Q: What does r²SCAN+rVV10 give for initially unpassivated tantalum (110) surface with oxygen adsorbed to an areal density of 9.8 atoms/nm² (surface unit cell of 0.92 nm²) (remark: from a provisional projection)?
A: The avg. ICOHP (Ta–Ta back bonds, intact), before modification, surface Ta binding 2 added O is -2.38 eV and the mean ICOHP of the intact Ta–Ta back bonds after modification, for surface Ta bonded to 2 added O is -1.88 eV.